Simulation summary

r2SCAN molecular dynamics run on α-cristobalite SiO2(101) with 4.9 Cl per nm², one impact of a neutral 25 eV Ar atom, incident along the normal, aimed at a point 0.1 Å from the highest Si atom, on a line that passes 0.79 Å from Cl 1.9 Å above the top and 0.10 Å from Si at the top, slab at 0 K, depths below the host's highest atom, negative above it (remark: one trajectory, not a mean) finished: depth of the projectile (at 1.2 fs) = -5.45 Å, depth of the projectile (at 7.1 fs) = -4.80 Å, depth of the projectile (at 13 fs) = -4.16 Å, depth of the projectile (at 19 fs) = -3.54 Å, depth of the projectile (at 24.3 fs) = -3.12 Å, depth of the projectile (at 29 fs) = -2.86 Å